Calculated properties

surface step Al(acac)(CH3)* → Al(CH3)* + acac* on the rhodium (100) surface, acac: acetylacetonate; harmonic transition-state theory on r2SCAN+rVV10//rev-vdW-DF2 (remark: the same calculation in rev-vdW-DF2 missed its lab check on barriers); base-10 logarithm of the forward reaction rate constant in s⁻¹ at 200 °C: 0.5; base-10 logarithm of the forward reaction rate constant in s⁻¹ at 300 °C: 2.8; base-10 logarithm of the forward reaction rate constant in s⁻¹ at 400 °C: 4.4; log10 k_b (s⁻¹ per site, unit coverages) at 300 °C: 7.1
the reaction Ir(CH2CHCH2)(CO)3* → Ir(CH2CCH2)(CO)3* + H* on Ir(211) precovered with 2.2 CH2CHCH2 per nm², 1.82 nm² cell; harmonic transition-state theory on r2SCAN+rVV10//rev-vdW-DF2 (remark: the same calculation in rev-vdW-DF2 missed its lab check on clean surfaces' barriers; it may split as it lands; may be too fast, as any rise to the separated fragments isn't counted); base-10 logarithm of the forward reaction rate constant in s⁻¹ at 200 °C: 11.2; base-10 logarithm of the forward reaction rate constant in s⁻¹ at 300 °C: 11.4; base-10 logarithm of the forward reaction rate constant in s⁻¹ at 400 °C: 11.5